First-principles data

SiO2 on 4H-SiC(11-20), C atom (bonded to 4 Si at 1.81 to 1.91 Å; bonded to the added Si; 2.3 Å into the 4H-SiC from the interface) at Si on C's site (charge +2; 2.6 Å into the 4H-SiC from the interface) in a stack; hybrid DFT (HSE06) (remark: one small model of the interface; includes a wider rearrangement of the stack; atoms move off their sites); ground-state C partial charge from intrinsic atomic orbitals: -1.07 e